Compound, Space group, System, Functional, Remark, Result
ZnInGaO4, R3m, "Ta on Ga's site, ordered model, charge +2", HSE06, its small supercell probably lowers the symmetry, separation between the tantalum atom and each of its 3 nearest oxygen atoms 1.89 Å; harmonic tantalum–oxygen stretch constant for the 3 closest oxygen atoms 21.3 eV/Å²; interatomic distance r between Ta and its 4th–5th closest O atoms 1.97 Å; bond-stretching force constant k between Ta and its 4th through 5th closest O atoms 9.7 eV/Å²
"amorphous mixed oxide of indium, gallium and zinc in the atomic proportions 3:2:1", -, "O atom (of a hydroxyl; neighbours Ga at 1.90 Å (which has 4 O), In at 2.21 Å (6 O); H at 0.976 Å; 0.98 Å from the defect) at interstitial H (charge +1; as a hydroxyl; nearest metals Ga at 2.4 Å, Ga at 2.7 Å, In at 2.8 Å, Ga at 3.1 Å and Ga at 3.4 Å)", r2SCAN, such values missed their lab check; a learned potential made the glass, C_Q(¹⁷O) 7.07 MHz; quadrupole asymmetry parameter η 0.72
random diamond-cubic Si0.5Ge0.5 alloy, -, -, r2SCAN, -, average Bader charge of Si 0.18 e; average Bader charge of Ge -0.18 e
"(2×2)-O/Ru(0001) (0.25 ML, hcp hollow)", -, "C atom (bonded to H, 2 C and Ru; one of 5 alike) of intact adsorbed RuCpEt(CO)2, adsorption density 0.99 nm⁻²", r²SCAN on r²SCAN+rVV10 geometries, "at best metastable, as a reacted form is lower", "Bader charge on C in the ground state -0.13 e; Bader atomic charge q(C) in the core-hole final state, hole charge counted -1.24 e; number of electrons gained by the adsorbate on core-hole formation from Bader analysis, which overestimates the charge transfer 0.75; peak-to-peak variation of the initial-state carbon 1s shift among like atoms 0.27 eV"
diffusion of the Si self-interstitial in bulk NiSi2, -, -, RPBE, "the same calculation in r2SCAN missed its lab check; the defect's lowest form includes an antisite, and might come apart", migration barrier E_m 0.88 eV
one Re atom on free-standing pristine monolayer 1H-MoSe2, -, -, rev-vdW-DF2 on r²SCAN+rVV10 geometries, not checked against measurements; a trap on the path costs more to leave, penetration barrier through the sheet from the landing site 0.01 eV
polar o-phase of Hf0.5Zr0.5O2 (Pca2₁), -, "(001)-oriented film at 0% epitaxial strain, biaxial, one Hf16Zr16O64 special quasirandom structure, uniform switching through the t-phase", r2SCAN, the same calculation in r2SCAN+rVV10 missed its lab check; real films switch at far lower fields, "E_c (intrinsic, max. path slope, forward) 14.2 MV/cm; homogeneous-switching coercive field from the path's steepest slope, backward 14.1 MV/cm"
"incorporated water (one molecule, as H2O or two hydroxyls) in amorphous In-Ga-Zn-O with [In]:[Ga]:[Zn] = 1:1:2", -, "at a site beside a void where it rests at charge 0 as two hydroxyls, with O bonded to Ga at 1.86 Å, In at 2.21 Å, and O bonded to Zn at 1.96 Å, Zn at 2.11 Å, In at 2.22 Å", HISS, "a learned potential made the glass; not checked against measurements, and a related check on crystals missed; one site in one model", E_2OH − E_molecule -1.07 eV
monoclinic HfO2, P21/c, "Ti on Hf's site, charge -1, spin 1/2, about C1 symmetry, nucleus: Ti with 7 O at 2.03 to 2.32 Å, part of the defect and with the most spin", PBEsol on HSE06 geometries, not checked against measurements, nuclear quadrupole coupling constant C_Q of ⁴⁷Ti 55.8 MHz
CH3C(C)(CH2)NH2* → CH3C(C)CH2* + NH2* on the Mo/N-terminated β-Mo2N(001) surface, -, -, optB88-vdW//rev-vdW-DF2, the same calculation in rev-vdW-DF2 missed its lab check, "intrinsic activation energy of the surface step, from the adsorbed reactant 0.95 eV"
(111) face of bare gold, -, "ordered monolayer of the thiol C8H18S (R-SH → RS* + ½ H2, R = octyl), Γ = 5.49 molecules nm⁻², 2/cell", rev-vdW-DF2, this kind of calculation missed its lab check; without the metal adatoms that real thiolates bind; such changes were mostly too negative; without the herringbone reconstruction, ΔΦ -1.46 eV
LaCl3 surface with (10-10) orientation, -, "reaction La(hfac)* + 2 Cl* → La vacancy + LaCl2(hfac)(g) at a top La atom (originally bonded to 8 Cl), cell area 1.96 nm²", r²SCAN+rVV10, not checked against measurements, etch product desorption energy 4.56 eV
"amorphous SiO2 with 4.1 OH per nm², carrying the product of O-H* + Mo(PhEt)2 → O-Mo(PhEt)(PhEt·H)*", -, "reaction Mo(PhEt)(PhEt·H)* + H2 → MoH(PhEt)(PhEt·H)* + H* (with that H on an atom that held the fragment), supercell area of 1.45 nm²", optB88-vdW//r²SCAN+rVV10, "not checked against measurements; a product has no bond to the surface, and might desorb; a structure isn't fully relaxed; one patch of a glass that a learned potential made; other bonds change too; the precursor's own reaction is doubtful; the slab has a lower form", "final-state energy with products adsorbed, relative to reactants at infinite separation 0.01 eV"
the aqueous cleavage of the Nb-N bond of NbO(OH)2-NHNbO(OH)2 (a cluster model of the oxidised surface of a nitride of Nb) by OH⁻, -, "3 further explicit waters, etchant at 1 mol/L, hydrolysis", r²SCAN-D4/SMD//B3LYP-D4, "this method missed its lab check; the metal has fewer neighbors than in many solids, so may react far more easily than its film; the metal may hold too few waters; ωB97M-V's barriers on metals are below measured ones; forms with a further bridge, which can be much lower, were left out", Δ‡G at 25 °C (greatest increase from the reactants or any preceding local minimum) 48.8 kJ mol⁻¹; log10 of the pseudo-first-order Eyring rate constant per bond in s⁻¹ at 25 °C and 1 mol/L etchant 4.2
tetragonal (P42/nmc) ZrO2 with Sc on 6.25% of the cation sites and Ta on 6.25% of the cation sites, -, "stress-free, one quasi-random Zr28Sc2Ta2O64 cell", PBEsol, the same calculation in r2SCAN+rVV10 missed its lab check, "mean static k value at fixed strain 56.7; ε_min^S (static, smallest principal value) 20.0; intermediate principal component of the static permittivity tensor (clamped) 70.7; largest eigenvalue of the static dielectric tensor at fixed strain 79.4"
RhH(CO)⁺ + CO + 2e⁻ channel in electron ionization of gas-phase RhH(CO)2, -, -, ωB97M-V//ωB97X-D3(BJ), not checked against measurements, thermochemical reaction threshold ΔE(0 K) 9.51 eV
zinc-blende BP, F-43m, "Ge on B's site, charge +1, no free-carrier scattering, 1e20 defects/cm³", r²SCAN + T-matrix and Boltzmann transport, this method missed its lab check on dopants that give free carriers, average phonon-defect scattering rate at 1.5 THz due to the mass difference only 0.15 ns⁻¹; average phonon-defect scattering rate at 2 THz due to the mass difference only 0.54 ns⁻¹; average phonon-defect scattering rate at 3 THz due to the mass difference only 3.9 ns⁻¹; average phonon-defect scattering rate at 4 THz due to the mass difference only 24 ns⁻¹; average phonon-defect scattering rate at 6 THz due to the mass difference only 250 ns⁻¹; average phonon-defect scattering rate at 8 THz due to the mass difference only 84 ns⁻¹
wet-etch step in which aqueous HF2⁻ and NH4⁺ together break the Al-N bond of the AlN model Al(OH)2(H2O)-NHAl(OH)2(H2O), -, "1 M pre-complexed etchant, +3 explicit H2O, new metal-ligand bond forms first", ωB97M-V/SMD//B3LYP-D4, "this method missed its lab check; includes the metal's uptake of water; the metal may hold too few waters; forms with a further bridge, which can be much lower, were left out", electronic energy change from the isolated reactants to the product complex -178.1 kJ mol⁻¹
a-In-Ga-O (cation ratio In:Ga = 1:5), -, "O atom (bonded to 3 Ga; 2.43 Å from the defect) at an O vacancy holding one H (charge -1; as H on metal; the missing O was bonded to 3 Ga; nearest metals Ga at 1.6 Å, In at 1.8 Å, Ga at 2.1 Å, Ga at 3.1 Å and Ga at 3.4 Å)", HSE06 on r²SCAN geometries, "such values missed their lab check; a learned potential made the glass; metals trap two of the electrons, and in HSE06 such forms are almost never as stable as charge +1", C_Q(¹⁷O) 6.66 MHz
sublimation Cu3(C5ClF6N2)3(s) → Cu3(C5ClF6N2)3(g) (C5ClF6N2 has SMILES FC(F)(F)c1n[n-]c(C(F)(F)F)c1Cl), -, "P-1 molecular crystal, primitive cell of 2 formula units, disorder represented by an ordered model", r²SCAN-D4//rev-vdW-DF2, the same calculation in rev-vdW-DF2 missed its lab check on differences between like compounds, electronic sublimation energy (no vibrational corrections) 177.6 kJ mol⁻¹; estimated sublimation enthalpy ΔH_sub at 298 K (static ΔE_sub − 2RT) 172.6 kJ mol⁻¹; van der Waals (D4) contribution to the static-lattice sublimation energy 111.9 kJ mol⁻¹
Pb(acac)2(s), -, "molecular crystal in the P21/c structure, primitive cell of 4 formula units", rev-vdW-DF2, this method missed its lab check on differences between like compounds; this functional's sublimation energies depend on the pseudopotentials, electronic sublimation energy (no vibrational corrections) 126.0 kJ mol⁻¹; latent heat of sublimation at 298 K 121.6 kJ mol⁻¹; cohesive energy of the crystal relative to unrelaxed molecules 166.8 kJ mol⁻¹; energy change on relaxing an isolated molecule from its crystal geometry -40.8 kJ mol⁻¹
ZrO2 in the tetragonal P42/nmc phase with 6.25% titanium substitution on the cation sublattice, -, "Zr30Ti2O64 SQS supercell, one configuration, matched to the polar phase's (111) plane at +2% biaxial strain, own lowest-energy orientation", r2SCAN, the same calculation in r2SCAN+rVV10 missed its lab check, ΔE relative to the polar Pca2_1 film 5.2 meV per formula unit
adsorbate-free Rh(111), -, "etch step NF3(g) → 2 F (each on 2 Rh) + F (on 3 Rh) + N (on 3 Rh) (NF3 breaking its N-F bond), cell area 0.99 nm²", r²SCAN+rVV10, r2SCAN+rVV10's magnetism here may be an artefact, "r(F-N) at the TS, bond broken 1.57 Å; ω_imag at the TS, lower bound on its absolute value 225 cm-1"
gas-phase electron-impact dissociative ionization AuCl3 + e⁻ → Cl⁺ + AuCl2 + 2e⁻, -, -, r²SCAN-D4//ωB97X-D3(BJ), not checked against measurements, thermochemical reaction threshold ΔE(0 K) 14.35 eV
the third transition state in the aqueous cleavage of the Si-N bond of Si(CH3)(OH)2-NHSiH3 (a cluster model of SiCN) by HF with H3O⁺, -, "3 further explicit waters, etchant at 1 mol/L, its parts already together, associative path; at this point: Si-N breaks and H transfer", ωB97M-V/SMD//B3LYP-D4, -, Wiberg bond index of the Si–N bond to the leaving group 0.10; partial charge on the central Si from IAO population analysis 1.87 e; IAO atomic charge on the departing N atom -1.00 e
interstitial Ru in amorphous Zr2Al2O7, -, "q = 0, mean over supercells", r²SCAN+rVV10 on r²SCAN geometries, not checked against measurements; a learned potential made the glass, ΔE‡ for 10 Å migration from the lowest-energy site 2.71 eV
gaseous Te(SiH3)2, -, -, PBE0-D3(BJ), -, "permanent dipole moment 0.62 D; ε_HOMO -6.56 eV; computed HOMO–LUMO gap 5.71 eV; vibrational zero-point energy 131.4 kJ mol⁻¹; standard absolute molar entropy, 298 K 350 J/(mol K); harmonic wavenumber of the strongest infrared band 860 cm-1"
wurtzite Al0.67Sc0.33N:Ge with 6.25% cation-site substitution and 2.08% of cation sites vacant for charge compensation, -, "cell and ions relaxed to zero stress, single Al28Sc16Ge3N48 SQS cell", PBEsol, -, "static dielectric constant in the c-plane, strain-clamped 10.29; static dielectric constant parallel to c at constant strain, ε_∥^S 14.46"
CaCu5-type SrCu5, P6/mmm, -, TASK, not checked against measurements, "ballistic-limit conductance per cross-sectional area, current crossing the (0001) plane 0.864 ×10¹⁵ S/m²; ballistic-limit conductance per cross-sectional area, current crossing the (10-10) plane 0.526 ×10¹⁵ S/m²; ballistic-limit conductance per cross-sectional area, current crossing the (11-20) plane 0.548 ×10¹⁵ S/m²; ballistic-limit conductance per cross-sectional area, current crossing the (10-11) plane 0.779 ×10¹⁵ S/m²; direction-averaged specific Sharvin conductance 0.676 ×10¹⁵ S/m²"
"H/Ge(110) surface, H-covered everywhere but the reaction site", -, "reaction P(SiH3)3(g) → P(SiH3)2* + SiH3* (dissociative adsorption) at two bonded surface atoms (bare Ge and bare Ge), surface supercell of 1.36 nm²", transition-state theory on HSE06-D3(BJ)//r²SCAN+rVV10 with a ωB97M-V cluster correction, r2SCAN+rVV10 missed its lab check on barriers, log10(k/s⁻¹) from the adsorbed state at 300 °C 8.1; log10(k/s⁻¹) from the adsorbed state at 400 °C 8.7; log10(k/s⁻¹) from the adsorbed state at 500 °C 9.2
fragmentation of gaseous RuHF3⁺ to RuHF2⁺ and a neutral F atom, -, -, ωB97M-V//ωB97X-D3(BJ), not checked against measurements, 0 K dissociation energy 3.14 eV
gas-phase dissociative ionization e⁻ + BCl(NMe2)2 → BCl(NMe2)⁺ + NMe2 + 2 e⁻, -, -, PBE0-D3(BJ)//ωB97X-D3(BJ), not checked against measurements, thermochemical reaction threshold ΔE(0 K) 11.06 eV